First-principles data

Q: What does GGA-PBEsol give for ScNbSe4 (space group C2/m)?
A: The formation energy is -0.93 eV atom⁻¹.

Task: estimate the RPA@r2SCAN result for In2Bi (space group P6_3/mmc).
Answer: formation energy 0.01 eV atom⁻¹

Q: What does rev-vdW-DF2 give for YSc2AlN4 (space group R3m) (remark: doubtful: it includes the strain energy of another functional's geometry)?
A: The formation energy is -1.85 eV atom⁻¹.

Q: What does GGA-PBEsol give for La2RuAgC (space group P4/mmm)?
A: The formation energy is -0.23 eV atom⁻¹.

Task: estimate the WC result for AgBO2 (space group I-42d).
Answer: formation energy -1.43 eV atom⁻¹

Task: estimate the GGA-PBEsol result for Ca4Nb2S9 (space group P6_3/m).
Answer: formation energy -1.50 eV atom⁻¹

Q: What does GGA-PBEsol give for InSeF (space group P6_3mc)?
A: The formation energy is -1.29 eV atom⁻¹.

Q: What does HSE give for Ba8Ni3Pt (space group R-3m)?
A: The formation energy is -0.16 eV atom⁻¹.

Task: estimate the HSE result for AgCd2InS4 (space group I-42m).
Answer: formation energy -0.68 eV atom⁻¹

Task: estimate the GGA-PBEsol result for HfSc3Co2 (space group Fmm2).
Answer: formation energy -0.25 eV atom⁻¹

Task: estimate the SevenNet-l3i5 (machine-learned potential) result for BaRh2Sn2 (space group I4/mmm).
Answer: formation energy -0.63 eV atom⁻¹

Task: estimate the LDA result for SrLaCu2As2 (space group P-3m1) (remark: doubtful: it includes the strain energy of another functional's geometry).
Answer: formation energy -0.89 eV atom⁻¹

Q: What does r2SCAN+SOC give for HfNbV2C4 (space group Pmm2)?
A: The formation energy is -0.67 eV atom⁻¹.

Measurements on Ni3Si (Pm-3m) find a formation enthalpy of -35.5 kcal/mol (298 K).
Q: What does r2SCAN+rVV10 give for Ni3Si (space group Fm-3m) (remark: doubtful: it includes the strain energy of another functional's geometry)?
A: The formation energy is -0.38 eV atom⁻¹.

Q: What does PET-OMAD-S (machine-learned potential) give for Cd3STe2 (space group Imm2)?
A: The formation energy is -0.44 eV atom⁻¹.

Q: What does r2SCAN+SOC give for Au2In3Sn (space group P-4m2)?
A: The formation energy is -0.27 eV atom⁻¹.